Calculated properties

## CaPd2Sb [No. 62], Zr_Ca defect, 1/8 substitution
HSE06 results
D(E) averaged from about 0.4 eV below to about 0.4 eV above E_F: 0.232 states/eV per atom

## Pt5In [No. 189], Fe_Pt defect (next to 2 In and 10 Pt), 1/30 substitution
PBEsol results
D(E) averaged from about 0.4 eV below to about 0.4 eV above E_F: 0.949 states/eV per atom
electron spin polarization in an energy window around E_F: -6.45 %
net spin magnetisation per cell: 4.507 Bohr magnetons
largest atomic spin magnetic moment: 3.249 Bohr magnetons

## Hf3PtAl3Ge2 [No. 157]
HSE06 results
D(E) averaged from about 0.4 eV below to about 0.4 eV above E_F: 0.484 states/eV per atom

## NbWMo6 [No. 123], W_Mo⁰ defect (site 1 of 3), simulation box of 32 atoms
OFR2 results
D(E) averaged from about 0.4 eV below to about 0.4 eV above E_F: 0.511 states/eV per atom

## VMo [No. 59]
LDA (VWN) results
D(E) averaged from about 0.4 eV below to about 0.4 eV above E_F: 0.867 states/eV per atom

## CuCo3Ni2S8 [No. 160], Cu_Ni⁰ defect (6-fold site), simulation box of 28 atoms
r2SCAN+rVV10 results
D(E) averaged from about 0.4 eV below to about 0.4 eV above E_F: 0.496 states/eV per atom

## Y4Zn3In [No. 166]
r2SCAN+SOC results
D(E) averaged from about 0.4 eV below to about 0.4 eV above E_F: 0.694 states/eV per atom

## Li5Tl2 [No. 166], Ag_Tl defect, 1/8 substitution
r2SCAN results
D(E) averaged from about 0.4 eV below to about 0.4 eV above E_F: 0.327 states/eV per atom

## AgAu2InSb2 [No. 115], Pb_Ag defect, 1/4 substitution
PBEsol results
D(E) averaged from about 0.4 eV below to about 0.4 eV above E_F: 0.375 states/eV per atom

## D022 NbPd3 [I4/mmm], Hf substituting for Nb, 1 in 9
r2SCAN results
D(E) averaged from about 0.4 eV below to about 0.4 eV above E_F: 0.447 states/eV per atom

## ScNi2Ga [No. 225]
HSE06 results
D(E) averaged from about 0.4 eV below to about 0.4 eV above E_F: 0.459 states/eV per atom

## SrNi2Al9 [No. 191], Cu_Ni defect, 1/12 substitution
BEEF-vdW results
D(E) averaged from about 0.4 eV below to about 0.4 eV above E_F: 0.361 states/eV per atom